When an ordered monolayer of the carboxylic acid C7H5F9O2 (R-COOH → RCOO* + ½ H2, R = 1H,1H,2H,2H-perfluorohexyl) on bare Ir(111) (3.14 molecules per nm², 2 per cell) is calculated with optB88-vdW on rev-vdW-DF2 geometries (remark: not checked against measurements; a thicker slab probably binds a little more strongly), the average reaction energy per adsorbate (uncoated surface and gas as reference, negative = favourable) is -1.47 eV.